Simulation summary

Formula, Symmetry, Method, Result, experiment
Pd4Te3SeS4, P1, GGA-PBEsol, density 6.333 g/cm³; mean distance to the nearest neighbour 2.358 Å; lattice constant a 5.715 Å; lattice constant b 5.883 Å; lattice constant c 8.161 Å; mean distance from Se to its 3 nearest neighbours 2.403 Å, -
Pd3Pt5, I4/mmm, GGA-PBEsol, density 18.17 g/cm³; mean distance to the nearest neighbour 2.754 Å; lattice constant a 5.509 Å; lattice constant c 7.798 Å; mean distance from Pt to its 12 nearest neighbours 2.755 Å; mean distance from Pd to its 12 nearest neighbours 2.755 Å, -
Cs2CdHgF6, Fm-3m, GGA-PBE, density 5.877 g/cm³; mean distance to the nearest neighbour 2.469 Å; lattice constant a 9.217 Å; mean distance from Hg to its 6 nearest neighbours 2.347 Å; mean distance from Cd to its 6 nearest neighbours 2.261 Å, -
NbMo2WS3Se5, Pm, PBE+D3(BJ), density 6.937 g/cm³; mean distance to the nearest neighbour 2.462 Å; lattice constant a 5.659 Å; lattice constant b 3.267 Å; lattice constant c 12.42 Å; β of the conventional cell 90.52 °, -
RbAgTiO3, C2/c, GGA-PBEsol, density 4.966 g/cm³; mean distance to the nearest neighbour 2.040 Å; lattice constant a 6.387 Å; lattice constant b 11.07 Å; lattice constant c 5.552 Å; β of the conventional cell 99.94 °, -
HfZrO4, Pc, GGA-PBE, density 8.079 g/cm³; mean distance to the nearest neighbour 2.072 Å; lattice constant a 5.105 Å; lattice constant b 5.075 Å; lattice constant c 5.295 Å; β of the conventional cell 90.20 °, -
Cd2HgS3, Cmc21, GGA-PBEsol, density 5.766 g/cm³; mean distance to the nearest neighbour 2.528 Å; lattice constant a 12.42 Å; lattice constant b 7.170 Å; lattice constant c 6.749 Å; mean distance from Cd to its 4 nearest neighbours 2.526 Å, -
Si3GeN4O2, P1, r2SCAN meta-GGA, density 3.303 g/cm³; mean distance to the nearest neighbour 1.677 Å; lattice constant a 4.919 Å; lattice constant b 5.284 Å; lattice constant c 5.296 Å; mean distance from Ge to its 4 nearest neighbours 1.808 Å, -
InCl, P21/m, r2SCAN meta-GGA, density 4.227 g/cm³; mean distance to the nearest neighbour 2.815 Å; mean distance from Cl to its 5 nearest neighbours 3.084 Å, InCl (P213): density = 4.2 g/cm³
Ca2HfRuO6, I4/m, GGA-PBEsol, density 6.309 g/cm³; mean distance to the nearest neighbour 2.068 Å; lattice constant a 5.483 Å; lattice constant c 7.980 Å; mean distance from Ca to its 12 nearest neighbours 2.786 Å, -
In3Ga3Al2Sb8, Cm, DFT-LDA, density 5.435 g/cm³; mean distance to the nearest neighbour 2.667 Å; lattice constant a 15.26 Å; lattice constant b 8.806 Å; lattice constant c 8.804 Å; β of the conventional cell 125.2 °, -
Al10As2Sb5P3, Pm, GGA-PBEsol, density 3.722 g/cm³; mean distance to the nearest neighbour 2.475 Å; lattice constant a 7.162 Å; lattice constant b 4.147 Å; lattice constant c 17.01 Å; β of the conventional cell 98.00 °, -
AlGa3Sb3Bi, Pmm2, GGA-PBEsol, density 5.705 g/cm³; mean distance to the nearest neighbour 2.663 Å; lattice constant a 4.371 Å; lattice constant b 8.766 Å; lattice constant c 6.157 Å; mean distance from Ga to its 4 nearest neighbours 2.668 Å, -
NbTa3Se8, C2/m, r2SCAN meta-GGA, density 7.823 g/cm³; mean distance to the nearest neighbour 2.550 Å; lattice constant a 11.80 Å; lattice constant b 6.979 Å; lattice constant c 6.536 Å; β of the conventional cell 90.07 °, -
Cd6Te4SSe, Cm, GGA-PBEsol, density 5.702 g/cm³; mean distance to the nearest neighbour 2.677 Å; lattice constant a 16.55 Å; lattice constant b 4.468 Å; lattice constant c 10.60 Å; β of the conventional cell 105.6 °, -
La3ScCo4Te4, P-43m, GGA-PBE, density 7.479 g/cm³; mean distance to the nearest neighbour 2.746 Å; lattice constant a 6.449 Å; mean distance from Sc to its 4 nearest neighbours 2.649 Å; mean distance from La to its 4 nearest neighbours 2.843 Å, -